PET-OMat-S (machine-learned potential) gives GaBNSb (No. 8) a cell volume per atom of 16 Å³/atom.